Simulation summary

According to r²SCAN, Co2Ni4Zn in C2/m, no. 12 has a second-order elastic constant C44 of 125 GPa, a second-order elastic constant C55 of 77.8 GPa, a second-order elastic constant C66 of 136 GPa, a second-order elastic constant C15 of -46.6 GPa, a second-order elastic constant C25 of 12.4 GPa and a second-order elastic constant C35 of 37.3 GPa.

At the r²SCAN level, Ca2PdAl3 in R-3m shows a second-order elastic constant C11 of 137 GPa, a second-order elastic constant C12 of 40.3 GPa, a second-order elastic constant C13 of 38.2 GPa, a second-order elastic constant C33 of 149 GPa, a second-order elastic constant C44 of 50.0 GPa and a second-order elastic constant C14 of 6.5 GPa.